Calculated properties

the wet-etch step in which aqueous HF₂⁻ breaks the Sc-O bond of the Sc₂O₃ cluster model Sc(OH)F(H₂O)-OSc(OH)₂(H₂O) (3 additional explicit water molecules, 1 M etchant, pathway in which the metal first binds the incoming group) was studied in ωB97M-V/SMD//B3LYP-D4 (remark: this method missed its lab check; includes the metal's uptake of water; the metal may hold too few waters; forms with a further bridge, which can be much lower, were left out), where its electronic reaction energy from the separated reactants to the third intermediate, bond whole, new non-water group on the metal equals -211.7 kJ mol⁻¹ and its electronic energy of the fourth transition structure (breaking of the Sc–O bond) measured from the reactants at infinite separation equals -192.9 kJ mol⁻¹.
the aqueous cleavage of the Si-N bond of SiF3-NHSiF3 (a cluster model of silicon nitride) by HF (3 further explicit waters, etchant at 1 mol/L, associative path) was studied in ωB97M-V/SMD//B3LYP-D4 (remark: this method missed its lab check), where its electronic energy ΔE of the third reaction intermediate (adduct) measured from the separated reactants equals -112.4 kJ mol⁻¹, its electronic energy of the fourth transition state relative to the separated reactants (Si-N breaks and H transfer) equals -84.0 kJ/mol and its relative electronic energy of the product complex (separated reactants set to zero) equals -103.3 kJ mol⁻¹.
the aqueous cleavage of the Si-O bond of Si(OH)F2-OSi(OH)3 (a cluster model of SiO2) by water (helped by H3PO4) (3 further explicit waters, etchant at 1 mol/L, associative path) was studied in ωB97M-V/SMD//B3LYP-D4 (remark: this method missed its lab check), where its electronic energy ΔE of the third reaction intermediate (adduct) measured from the separated reactants equals -40.0 kJ mol⁻¹.
Within ωB97M-V/SMD//B3LYP-D4, the aqueous cleavage of the Si-O bond of Si(NH2)3-OSiH3 (a cluster model of silicon oxynitride) by HO2⁻ (keeping its O-O bond) (1 M etchant, 3 more waters treated explicitly, associative channel) (remark: this method missed its lab check) is found to have an electronic energy ΔE of the third reaction intermediate (adduct) measured from the separated reactants of -56.7 kJ mol⁻¹, an electronic energy of the fourth transition structure (breaking of the Si–O bond) measured from the reactants at infinite separation of -22.4 kJ mol⁻¹ and a relative electronic energy of the product complex (separated reactants set to zero) of -79.9 kJ mol⁻¹.
the aqueous cleavage of the Si-O bond of SiF3-OSi(OH)3 (a cluster model of SiO2) by HF2⁻ (6 further explicit waters, etchant at 1 mol/L, associative path) was studied in ωB97M-V/SMD//B3LYP-D4 (remark: this method missed its lab check), where its electronic energy ΔE of the third reaction intermediate (adduct) measured from the separated reactants equals -130.0 kJ mol⁻¹, its electronic energy of the fourth transition structure (breaking of the Si–O bond) measured from the reactants at infinite separation equals -94.9 kJ mol⁻¹ and its relative electronic energy of the product complex (separated reactants set to zero) equals -121.6 kJ mol⁻¹.
Within ωB97M-V/SMD//B3LYP-D4, Si–N bond rupture upon HF attack on the silicon nitride model compound SiF₃-N(SiH₃)₂ in aqueous media (1 M etchant, 2 more waters treated explicitly, associative channel) (remark: this method missed its lab check) is found to have an electronic energy ΔE of the third reaction intermediate (adduct) measured from the separated reactants of -100.3 kJ mol⁻¹ and a relative electronic energy of the product complex (separated reactants set to zero) of -95.1 kJ mol⁻¹.
the Si-O bond-breaking step in wet etching of SiO₂ (modeled by the Si(OH)₂F-OSiH₃ cluster) by liquid water (extra explicit H2O: 2, medium: pure water, mechanism: associative) was studied in ωB97M-V/SMD//B3LYP-D4 (remark: this method missed its lab check), where its electronic energy ΔE of the third reaction intermediate (adduct) measured from the separated reactants equals -15.2 kJ mol⁻¹, its electronic energy of the fourth transition structure (breaking of the Si–O bond) measured from the reactants at infinite separation equals -11.7 kJ mol⁻¹ and its relative electronic energy of the product complex (separated reactants set to zero) equals -35.4 kJ mol⁻¹.